TiGe2 (titanium digermanide) [Immm, no. 71]
functional: PET-MAD-S 1.6 (machine-learned potential)
remark: doubtful: it relaxed to a cell whose proportions differ from the given one's by over 8%
energy relative to the Fddd structure: 203.8 meV/atom